compound  symmetry  system  theory  remark  result
gaseous Cu(C2H4)  -  name: (ethylene)copper  ωB97M-V//ωB97X-D3(BJ)  -  Cu 4s share of the extra electron's orbital in the fragmented anion 99 %; root-mean-square radius of the extra electron's orbital in the fragmented anion 2.2 Å
hydroxylated α-cristobalite SiO2(101) (single silanols, 4.9 OH/nm²)  -  band of the Si-O stretch of OH bonded to Si (mixed with the motion of the slab's own bonds; one mode per cell) at the reacting site before the step O-SiH3* + H2O → O-SiH2(OH)* + H2 (earlier: SiH3(NiPr2) binds at O-H and loses NiPr2 as HNiPr2), 1.6 nm² surface cell  GGA-PBEsol  -  mean length of the stretching bonds 1.638 Å
hydrogenated amorphous silicon carbide (SiC:H) with 42% H (modelled as Si40C44H60)  -  reaction Si-H + HCl → Si-Cl + H2 of one molecule with one Si-H bond, at one 1.48 Å bond picked as typical, with the attacked Si bonded to H at 1.48, C at 1.92, C at 1.93 and C at 2.03 Å, and the leaving H to 1 Si  rev-vdW-DF2 on r²SCAN+rVV10 geometries  the same calculation in r2SCAN+rVV10 missed its lab check on reaction energies; the glass is a bond-switching model  reaction energy (from the free gas and the empty glass, with the by-product removed to the gas, negative if favourable) -0.12 eV
orthorhombic disilicon dinitride oxide  Cmc2_1, orthorhombic  oxygen divacancy (Va_O–Va_O), lowest-energy configuration for each charge state  r²SCAN  not checked against measurements  relaxation volume (charge 0) -18.0 Å³; slope of the formation energy with tensile biaxial strain in the (001) plane (charge 0) 427 meV/%; slope of the formation energy with tensile strain under uniaxial stress along [100] (charge 0) 317 meV/%
gas-phase reaction HF + Si(NH2)3 → H + SiF(NH2)3  -  second reactant: a molecular model of a K centre, which is a threefold Si with an unpaired electron; surface modeled: silicon nitride  ωB97X-D3(BJ)  -  Si-F distance (new bond in the second product) 1.61 Å; Si-F Mayer bond order (new bond in the second product) 1.09; Hirshfeld charge on the Si in the second product 0.50 e
HfO2 (polar orthorhombic Pca2₁) doped with Ni on 6.25% of the cation sublattice and charge-balanced by vacancies on 3.12% of O sites  -  fully relaxed, one Hf30Ni2O62 special quasirandom structure (SQS), single-domain, x_1 along the long axis and x_3 along P, with P referenced to fluorite  r²SCAN  not checked against measurements  piezoelectric constant d33 -0.7 pm/V; piezoelectric constant d31 -2.4 pm/V; piezoelectric constant d32 -1.7 pm/V; piezoelectric constant d15 -1.7 pm/V; piezoelectric constant d24 7.2 pm/V; piezoelectric constant d33,f of a clamped film (along c) -1.99 pm/V
F on O's site in amorphous In-Ga oxide (In:Ga = 1:5)  -  at an O site originally bonded to Ga at 1.89 Å, Ga at 1.93 Å, Ga at 2.06 Å, Ga at 2.28 Å  HISS  a learned potential made the glass; not checked against measurements; one site in one model; includes a lasting rearrangement of the glass  reaction energy of filling the O vacancy (negative if favourable) (from ½F2, charge 0 when empty and +1 when filled, Fermi level at the conduction band minimum) -4.89 eV; reaction energy of filling the O vacancy (negative if favourable) (from ½F2, charge +2 when empty and +1 when filled, Fermi level at the conduction band minimum) -5.10 eV
Ru  P63/mmc  Ti on Ru's site at the top of the slip by 1/3[1-100] on (0001)  r²SCAN  not checked against measurements  segregation energy (on the site nearest the fault plane, negative if bound) -0.365 eV; change in the fault energy per 1% of sites (estimated for a dilute random solution) -17.2 mJ/m²
reaction of Ni(acac)2* with O* to form Ni(CH3C(O)CHC(CH2)O)(acac)* and OH* on the Ni(111) surface  -  acac: acetylacetonate  harmonic transition-state theory on r²SCAN+rVV10//rev-vdW-DF2  the same calculation in rev-vdW-DF2 missed its lab check on barriers; its magnetic state may differ from rev-vdW-DF2's; the barrier may be too low, as DFT didn't follow the whole path  log10 of the forward rate constant in s⁻¹ (200 °C, per site at unit coverages) 10.0; log10 of the forward rate constant in s⁻¹ (300 °C, per site at unit coverages) 10.6; log10 of the forward rate constant in s⁻¹ (400 °C, per site at unit coverages) 11.0; log10 of the backward rate constant in s⁻¹ (300 °C, per site at unit coverages) 4.5
amorphous HfO2 with 6.7 F per nm²  -  surface Hf atom (bonded to 4 O and 2 F; 3.4 Å below the surface's top heavy atom)  r²SCAN ΔSCF on r²SCAN+rVV10 geometries  its lab check passed, but had no case like this; one small patch, and a learned potential made the glass; the surface is metastable, as it has a lower form; less sure for a transition metal in a compound  core-level Hf 4f7/2 binding-energy shift (relative to the substrate's own line) 0.88 eV; initial-state part of the Hf 4f7/2 shift (relative to the substrate's own line) 0.68 eV; final-state (screening) part of the Hf 4f7/2 shift (relative to the substrate's own line) 0.20 eV
Σ11 (77-1)/(-5-57)[1-10] asymmetric tilt grain boundary in fcc Ag  -  -  r²SCAN  this method missed its lab check; a lower structure may exist  grain boundary energy 0.441 J/m²; excess volume per area 0.28 Å
isolated Ge⁰–Rb⁰ atom pair  -  lowest-energy state found, with respect to the isolated atoms  scalar-relativistic ωB97M-V  not checked against measurements  interaction energy (2.2 Å apart) 1.490 eV; interaction energy (2.4 Å apart) 0.196 eV; interaction energy (2.6 Å apart) -0.712 eV